[PBEsol ΔSCF on r2SCAN+rVV10 geometries] low-cristobalite SiO₂ (101) facet terminated by single silanols at 4.9/nm², C atom (in C7H14HfN3; bonded to 3 H and N; one of 2 alike) of the adsorbed product of the step O-Hf(C5H5)(NMe2)2* + N2H4 → O-Hf(C5H5)(NMe2)(NHNH2)* + HNMe2 (earlier: HfCp(NMe2)3 binds at O-H and loses NMe2 as HNMe2), adsorbate coverage of 0.61 per nm² (remark: not checked against measurements; the product may have lower forms): core-level C 1s binding-energy shift (relative to C bonded to 3 H and N in gaseous HfCp(NMe2)3) = 0.36 eV
[r2SCAN ΔSCF on HSE06 geometries] SiO₂ on 4H-SiC(0001) and (000-1), C atom (bonded to 1 C at 1.58 Å and 3 Si at 1.91 to 1.95 Å; 1.7 Å from the defect's centre; 3.2 Å into the 4H-SiC from the interface at the C face (000-1) of 4H-SiC) at a Si vacancy (charge +1; spin moment 1 μB; 3.8 Å into the 4H-SiC from the interface at the C face (000-1) of 4H-SiC) in a stack (remark: atoms' shifts narrowly missed their lab check; one small model of the interface; the mean of any spin-split line; atoms move off their sites): core-level C 1s binding-energy shift (relative to the mean line inside the 4H-SiC without the defect) = 1.21 eV
[PBEsol ΔSCF on r2SCAN+rVV10 geometries] β-Si₃N₄(0001) termination carrying 6.0 NH₂ + 6.0 NH per nm², C atom (in C5H13O2Si; bonded to 3 H and O; 2.1 Å above the adsorbate-free surface's top heavy atom) of the adsorbed product of the step N-H* + Si(nPr)(OMe)3 → N-Si(nPr)(OMe)2* + MeOH, adsorbate coverage of 0.67 per nm² (remark: not checked against measurements; the product may have lower forms): core-level C 1s binding-energy shift (relative to C bonded to 3 H and O in gaseous Si(nPr)(OMe)3, a mean over 3 such atoms) = -1.58 eV
[PBEsol ΔSCF on r2SCAN+rVV10 geometries] hydroxylated m-HfO₂(-111) with terminal and bridging OH coverages of 2.3 and 2.3 nm⁻², C atom (bonded to H and 2 C; one of 4 alike) of intact adsorbed benzotriazole, adsorbate coverage of 0.76 per nm² (remark: not checked against measurements): core-level C 1s binding-energy shift (relative to C bonded to H and 2 C in gaseous benzotriazole, a mean over 4 such atoms) = -0.28 eV
[r2SCAN ΔSCF on r2SCAN+rVV10 geometries] α-Al₂O₃(0001) after fluorination, with 15.3 F atoms/nm² in bridge sites, C atom (in CH2; bonded to 2 H, and to F and Al of the surface) of reacted CH2 (turned into CH2F (with F from the slab, on Al)), adsorbate coverage of 0.73 per nm² (remark: not checked against measurements; other products may be lower): core-level C 1s binding-energy shift (relative to C bonded to 4 H in gaseous CH4) = 0.95 eV, initial-state part of the C 1s shift (relative to C bonded to 4 H in gaseous CH4) = 2.70 eV, final-state (screening) part of the C 1s shift (relative to C bonded to 4 H in gaseous CH4) = -1.75 eV
[HSE06 ΔSCF on r2SCAN+rVV10 geometries] hydroxylated (-111) face of monoclinic-phase ZrO₂ bearing 4.5 bridging OH groups per square nanometer, C atom (bonded to H, 2 C and Zr; one of 2 alike) of intact adsorbed ZrCp(NMe2)3, adsorbate coverage of 0.75 per nm² (remark: not checked against measurements; partly dissociated, with a bond stretched by over 18%; a bond of the surface opens): core-level C 1s binding-energy shift (relative to C bonded to H, 2 C and Zr in gaseous ZrCp(NMe2)3) = -1.61 eV
[HSE06 ΔSCF on r2SCAN+rVV10 geometries] clean Si(100)-p(2×2) surface with asymmetric dimers, C atom (bonded to H, 2 C and Co; one of 4 alike) of intact adsorbed CoCp(CO)2, adsorbate coverage of 0.85 per nm² (remark: not checked against measurements; partly dissociated, with a bond stretched by over 18%; less sure, as electrons probably drifted into a level that the hole pulls down): core-level C 1s binding-energy shift (relative to C bonded to H, 2 C and Co in gaseous CoCp(CO)2) = -1.34 eV
[r2SCAN ΔSCF] 4H-SiC in P6₃mc, hexagonal, oxygen–silicon complex (O_C–Si_C), 4H polytype, charge +2, on the C site with 4 Si at 1.88 to 1.90 Å and the C site with 4 Si at 1.89 Å, atom: C with 4 Si at 1.83 to 1.94 Å, 3.2 Å from the defect (remark: such values missed their lab check): core-level C 1s binding-energy shift (relative to the same site in the perfect crystal) = 1.10 eV, core-level C 1s binding-energy shift (relative to the mean over C's sites in the perfect crystal) = 1.13 eV, initial-state part of the C 1s shift (relative to the same site in the perfect crystal) = 1.15 eV, final-state (screening) part of the C 1s shift (relative to the same site in the perfect crystal) = -0.05 eV
[HSE06 ΔSCF on r2SCAN+rVV10 geometries] bare InP(110), C atom (in CH3; bonded to 3 H, and to P of the surface) of reacted InMe3 (split into C2H6In (on In and P) and CH3 (on P)), coverage 0.68 per nm² (remark: not checked against measurements; other products may be lower): core-level C 1s binding-energy shift (relative to C bonded to 3 H and In in gaseous InMe3) = 0.18 eV
[r2SCAN ΔSCF on r2SCAN+rVV10 geometries] Ru(0001)-(2×2) with 0.25 ML of O in hcp sites, C atom (in a molecule with no bond to the surface; bonded to 2 H, O and C) of intact adsorbed SiMe3(OEt), adsorbate coverage of 0.99 per nm² (remark: not checked against measurements): core-level C 1s binding-energy shift (relative to C bonded to 2 H, O and C in gaseous SiMe3(OEt), after adding the adsorbate-free surface's work function) = -0.50 eV, initial-state part of the C 1s shift (relative to C bonded to 2 H, O and C in gaseous SiMe3(OEt), after adding the adsorbate-free surface's work function) = 1.27 eV, final-state (screening) part of the C 1s shift (relative to C bonded to 2 H, O and C in gaseous SiMe3(OEt), after adding the adsorbate-free surface's work function) = -1.77 eV
[PBEsol ΔSCF on r2SCAN+rVV10 geometries] F-covered AlN(0001) (3 F per 4 topmost Al), C atom (bonded to 3 H and Ga) of intact adsorbed GaMe3, adsorbate coverage of 1.00 per nm² (remark: not checked against measurements; the slab has an unscreened polarization field; at best metastable, as a reacted form is lower; a bond of the surface opens): core-level C 1s binding-energy shift (relative to C bonded to 3 H and Ga in gaseous GaMe3) = -0.02 eV
[RPBE ΔSCF on r2SCAN+rVV10 geometries] clean Al(111) surface, C atom (bonded to 3 H and C; one of 4 alike) of intact adsorbed Si(OEt)4, adsorbate coverage of 0.91 per nm² (remark: not checked against measurements; the hole is probably overscreened in this small cell; a charge-transfer final state, so the main line may lie higher): core-level C 1s binding-energy shift (relative to C bonded to 3 H and C in gaseous Si(OEt)4, after adding the adsorbate-free surface's work function) = -0.10 eV
[PBEsol ΔSCF on r2SCAN+rVV10 geometries] chlorine-passivated Si₀.₅Ge₀.₅(100)-2×1 surface (one Cl on each dimer atom), C atom (in CH3; bonded to 3 H, and to Si of the surface) of reacted AlMe2Cl (split into CH3AlCl2 (with Cl from the slab, on Cl) and CH3 (on Si)), adsorbate coverage of 0.82 per nm² (remark: not checked against measurements; one random arrangement of the alloy; other products may be lower): core-level C 1s binding-energy shift (relative to C bonded to 3 H and Al in gaseous AlMe2Cl) = -1.03 eV
[PBEsol ΔSCF on r2SCAN+rVV10 geometries] bare W(110), C atom (bonded to 2 H, C and Zn) of intact adsorbed ZnEt2, coverage 0.88 per nm² (remark: not checked against measurements; at best metastable, as a reacted form is lower): core-level C 1s binding-energy shift (relative to C bonded to 2 H, C and Zn in gaseous ZnEt2, after adding the adsorbate-free surface's work function) = -1.52 eV